gaseous HfCp(OMe)3 was studied in PBE0-D3(BJ), where its shortest Hf-C bond length (center to ligand) equals 2.511 Å, its longest center-to-ligand Hf-C distance equals 2.522 Å, its r(Hf-O) between the central atom and the ligand equals 1.926 Å, its intrinsic atomic orbital charge on the central Hf equals 1.50 e and its central-atom Hf charge from Bader charge analysis equals 2.56 e.
Within HSE06 on r2SCAN geometries, an O atom (neighbours Ga at 1.87 Å (which has 4 O), Ga at 1.91 Å (5 O), Zn at 2.15 Å (4 O), Zn at 2.24 Å (3 O); 3.17 Å from the defect) at an O vacancy (charge 0; the missing O was bonded to 1 Ga and 3 Zn; nearest metals Ga at 1.6 Å, Zn at 1.8 Å, Zn at 1.8 Å, Zn at 3.1 Å and Ga at 3.4 Å) in amorphous InGaZnO4 (cooled at 3 K/ps) (remark: such values missed their lab check; a learned potential made the glass) is found to have a nuclear quadrupole coupling constant C_Q of ¹⁷O of 2.74 MHz and an electric-field-gradient (EFG) asymmetry η of 0.29.
the gas-phase reaction SiH2I2 → SiHI + HI was studied in optB88-vdW//PBE0-D3(BJ) (remark: not checked against measurements), where its reaction enthalpy at 298 K equals 236.3 kJ/mol.
Within r2SCAN, a Hᵢ-O_N pair in Si₂N₂O (disilicon dinitride oxide) (Cmc2₁, orthorhombic) (charge 0, atom: Si with 1 H at 1.46 Å, 1 O at 1.62 Å and 2 N at 1.74 Å, 1.5 Å from the defect) is found to have a net Bader charge on Si in the ground state of 3.02 e and a change in Si Bader charge relative to the perfect crystal of -0.11 e.
Within r2SCAN+rVV10, anatase-type TiO₂ with Ti-site co-doping by 2 Sc and 2 Ta per 8 formula units (energetically most favorable arrangement found, stress-free (P1̄), referred to the ideal anatase cell with a ≤ b) (remark: not checked against measurements) is found to have a lattice parameter along the a axis of 3.851 Å, a unit cell parameter b of 3.852 Å, a cell length c of 9.864 Å, a formula unit volume V_fu of 36.58 Å³ and a largest deviation of α, β or γ from 90° of 0.3 °.
Within PBE0-D4//rev-vdW-DF2, solid Zn2(C8H18NO)2(Et)2 (C8H18NO has SMILES CC(CN(C)C)C(C)(C)[O-]) (2 formula units per primitive cell of the P21/c molecular crystal) (remark: the same calculation in rev-vdW-DF2 missed its lab check on differences between like compounds; melting and decomposition are ignored; this method overstates metal-organics' vapor pressures, on average over tenfold) is found to have a decimal logarithm of the saturated vapour pressure in Pa at 25 °C of -1.0, a decimal logarithm of the saturated vapour pressure in Pa at 125 °C of 3.8, a decimal logarithm of the saturated vapour pressure in Pa at 175 °C of 5.3, a decimal logarithm of the saturated vapour pressure in Pa at 225 °C of 6.6 and a temperature at which the vapour pressure of the solid reaches 1 Torr of 357 K.
polar orthorhombic (Pca21) ZrO2 with Ce on 3.12% of the cation sites (stress-free, one quasi-random Zr31CeO64 cell, uniform polarization reversal with the polar and spacer layers swapping roles) was studied in PBEsol (remark: not checked against measurements), where its barrier height for polarization switching equals 35.7 meV per formula unit, its end-point energy difference of the switching path (final minus initial) at fixed dopant arrangement equals -0.1 meV per formula unit and its spontaneous polarisation along c, taken as half the switched charge equals 53.0 μC cm⁻².
Within RPBE//r2SCAN+rVV10, the reaction MoO2Cl2 → MoO2Cl* + Cl* (dissociative adsorption) on bare hexagonal La2O3(0001) (slab model with a 1.20 nm² lateral cell) (remark: not checked against measurements) is found to have a pre-reaction adsorption energy, negative when bound of -1.01 eV and a reaction energy relative to the separated reactants of -1.43 eV.